HfTa2Fe3 (P4/mmm) by OFR2 -> total magnetic moment per atom 0.33 Bohr magnetons per atom
cubic Co3IrN (Pm-3m) by HSE12 -> total magnetic moment per atom 1.39 Bohr magnetons per atom